- Ba2Ta2O7 in Imma, No. 74: SevenNet-l3i5 (machine-learned potential) (remark: without LO-TO splitting) highest optical phonon frequency at Γ 802 1/cm